Simulation summary

Within r2SCAN+rVV10, the reaction MoF5* + H2 → MoHF4* + HF on AlN(0001), with NH2 on three in four of the top Al atoms and NH3 on the rest, carrying the product of N-H* + MoF6 → N-MoF5* + HF (1.00 nm² cell) (remark: not checked against measurements; the adsorbed by-product has given its proton to another atom; the polar slab has an unscreened field; the precursor's own reaction is doubtful; the reference surface relaxed to a lower form) is found to have a reaction energy (from the separated reactants to the adsorbed products) of 0.77 eV and a desorption energy of the gaseous product of 0.28 eV.
Within BEEF-vdW on rev-vdW-DF2 geometries, an ordered monolayer of the phosphonic acid C18H39O3P (R-PO(OH)2 → RPO3H* + ½ H2, R = octadecyl) on pristine Ag(111) (3.47 molecules/nm², 1 per cell) (remark: not checked against measurements) is found to have a reaction energy per molecule (from the uncoated surface and the gas, negative if favourable) of -1.92 eV and a work function of the uncoated surface of 4.68 eV.